Relaxed structures from a DFT study of the gas-phase protolysis ScH2Br + H2 → ScH3 + HBr

They can include metastable forms and fragments. Learned potentials proposed many of the starting structures.

The products' complex (1 Br, 4 H and 1 Sc atoms, singlet), relaxed in ωB97X-D3(BJ):
6
pbc="F F F"
Sc -0.718 -0.331 -0.435
Br 1.834 0.19 0.556
H 0.105 -1.683 -1.36
H -1.625 -0.701 1.11
H -1.124 1.237 -1.286
H 1.527 1.287 1.416
